DFT results

Calculations on ZrReTc (Imma, no. 74) with r²SCAN yield a magnetic moment of 0.00 μ_B/atom.
With r²SCAN+D4, we obtain for NbTeSe (Pmma) (remark: the magnetic order is undecided) a maximum local moment m_max of 0.12 μB, a volume magnetization μ0M of 0.03 T, a spin polarization ratio at the Fermi energy (absolute value) of 17 % and an energy of the lowest non-ferromagnetic order relative to the ferromagnetic state of 1 meV per magnetic atom.